DFT results

Within PET-OMAD-S+D3(BJ) (machine-learned potential), MgHfN<sub>2</sub> (No. 166) is found to have a mean atomic volume of 10.8 Å³/atom.
Ti2RuZn (P4/mmm) (+1% uniaxial strain along [001]) was studied in rev-vdW-DF2, where its mean atomic volume equals 14.8 Å³/atom.